r2SCAN meta-GGA run on InAlTe3 (space group P21/c) finished: unit cell dimension a = 7.517 Å, b-axis length = 8.244 Å, lattice parameter c = 13.48 Å, theoretical density = 4.978 g/cm3, average distance from each atom to its closest neighbor = 2.665 Å, β angle of the conventional unit cell = 123.0 deg
BLYP run on hexagonal LuPtP (space group P-6m2) finished: mean density of states in a window of roughly ±0.2 eV centred on EF = 0.362 states/eV per atom, mean Fermi speed = 5.711 10⁵ m/s
CAM-B3LYP run on trigonal KAgRuCl6 (space group P312), neutral interstitial He (He_i), 27-atom cell finished: calculated E_gap (HOMO-LUMO) = 4.229 eV, total magnetization of the cell = 6 Bohr magnetons, highest spin moment of any atom = 1.566 Bohr magnetons
DFT-LDA run on rhombohedral In2Ga2STe3 (space group R3m), neutral antisite Ga on the Te sublattice (GaTe) (next to 6 Ga), 32-atom cell, from the pure elements (remark: doubtful: it includes the strain energy of another functional's geometry) finished: E_form = 1.1 eV
MACE-MPA-0 (machine-learned potential) run on tetragonal ordered Hf0.8Zr0.2Co (space group P4/mmm) finished: average volume per atom = 16 Å³/atom
r2SCAN meta-GGA run on Ag2CuSnTe4 (space group I-42m), (100) surface, 12.2 Å film finished: mean density of states in a window of roughly ±0.2 eV centred on EF = 0.424 states/eV per atom
r2SCAN+D3(BJ) run on rhombohedral ordered GaSe0.5S0.5 (space group R3m), nanosheet, 2 layers (remark: doubtful) finished: E_vac − E_VBM = 5.7 eV
PBEsol+SOC run on tetragonal ordered Mg3In0.5Al0.5 (space group P4/mmm), Mn replacing Mg (MnMg) (next to 4 In and 8 Mg), 1 in 24 (remark: doubtful) finished: total magnetization of the cell = 3.252 Bohr magnetons
HSE06 hybrid DFT run on orthorhombic YCoGe2 (space group Cmcm), (001) face, 6.1 Å film finished: calculated band-gap energy = 0.0 eV
MACE-MPA-0 (machine-learned potential) run on orthorhombic FeNiMn12Pd2 (space group Amm2) finished: Voigt–Reuss–Hill shear modulus = 66.58 GPa, E_Hill = 168.4 GPa, maximum phonon frequency at Γ (simulation cell) = 290.7 cm⁻¹, FeMn6Pd–NiMn6Pd mixing energy (Pmm2 endmembers as reference) = -3.093 meV atom⁻¹, Poisson's ratio (Voigt–Reuss–Hill average) = 0.265, longitudinal sound speed in the polycrystalline material = 4.922 km s⁻¹
MS-PBEl run on Pd4Ag5 (space group I4/mmm) (remark: doubtful: the average over energy may be far from the value at the Fermi level itself, and can even change the other way) finished: mean density of states in a window of roughly ±0.4 eV centred on EF = 0.613 states/eV per atom
HSE06 hybrid DFT run on monoclinic SrNiSnSi (space group Pm) finished: calculated band-gap energy = 0.0 eV
r2SCAN meta-GGA run on orthorhombic CaYZn10 (space group Pmmm), Hg replacing Zn (HgZn) (site 2 of 5), 1 in 20 finished: energy of substitution = 0.2 eV
r2SCAN+rVV10 run on trigonal Rb3KNa2Bi2 (space group P3m1), Sn replacing Bi (SnBi) (site 1 of 2), 1 in 8 (remark: doubtful: it includes the strain energy of another functional's geometry) finished: energy of substitution = 1.6 eV
SG4 run on Cs2LaAgI6, slab model of the (10-10) surface, about 7 Å thick finished: E_vac − E_VBM = 4.9 eV
HSE06 hybrid DFT run on orthorhombic HfTi2C (space group Cmmm) finished: mean density of states in a window of roughly ±0.4 eV centred on EF = 0.544 states/eV per atom
DFT-LDA run on orthorhombic Ni2SnAs (space group Pmmn), (001) face, 19.5 Å film (remark: doubtful: it includes the strain energy of another functional's geometry) finished: surface energy σ = 1.3 J m⁻²
DFT (PBEsol) run on tetragonal Nb5Ru (space group P4/mmm), (110) face, 9.1 Å film finished: mean density of states in a window of roughly ±0.2 eV centred on EF = 1.117 states/eV per atom
DFT-LDA run on cubic ZrTi3N (space group Pm-3m), neutral antisite Zr on the Ti sublattice (ZrTi), 40-atom cell, from the pure elements (remark: doubtful: it includes the strain energy of another functional's geometry) finished: E_form = -0.1 eV
HSE06 hybrid DFT run on MgScGa (space group P-62m) (remark: doubtful: it includes the strain energy of another functional's geometry) finished: ΔEf = -0.5 eV per atom
HSE06 hybrid DFT run on tetragonal La2Ni2O5 (space group P4_2/m) finished: average volume per atom = 13 Å³/atom
DFT (PBEsol) run on orthorhombic SrIrIn2 (space group Cmcm), (001) face, 16.1 Å film finished: vacuum work function = 3.8 eV
SOGGA run on Mg4Cu5Zn (space group P4/mmm), neutral Mg vacancy (8-fold site), 40-atom cell, from the pure elements (remark: doubtful: it includes the strain energy of another functional's geometry) finished: E_form = 1.7 eV
r2SCAN meta-GGA run on antimony tritelluride, Cl replacing Te (ClTe) (3-fold site) in a sheet, 1 in 36 (remark: doubtful) finished: vacuum work function = 4.3 eV
DFT (PBEsol) run on tetragonal RuNi4 (space group I4/m), (110) face, 11.9 Å film finished: calculated band-gap energy = 0.0 eV
r2SCAN+D3(BJ)-ATM run on AcHO2 (space group P21/m), (100) surface, 4.3 Å film (remark: doubtful: it includes the strain energy of another functional's geometry) finished: surface energy σ = 0.6 J m⁻²
HSE06 hybrid DFT run on tetragonal Hf2Ge (space group I4/mcm), (101) face, 10.2 Å film finished: vacuum work function = 3.5 eV
r2SCAN meta-GGA run on triclinic Be2GeSiAs3P (space group P1) finished: transverse acoustic velocity vT in polycrystalline form = 3.922 km s⁻¹, Debye temperature from elastic wave velocities = 484.9 K
DFT (PBEsol) run on hexagonal YAuSi (space group P6_3mc), (11-20) face, 8.5 Å film (remark: doubtful) finished: mean density of states in a window of roughly ±0.2 eV centred on EF = 0.368 states/eV per atom
DFT (PBEsol) run on tetragonal LaCuZnGa2 (space group I-4m2), neutral Ga-site vacancy (VGa), 25-atom cell finished: mean density of states in a window of roughly ±0.4 eV centred on EF = 0.565 states/eV per atom
SevenNet-0 (machine-learned potential) run on monoclinic BaAuO2 (space group C2/m), (110) face, 20.6 Å film finished: surface energy σ = 0.5 J m⁻²
EV93 run on trigonal boron monoselenide (space group P-3m1), nanosheet, 2 layers finished: electron affinity = 2.3 eV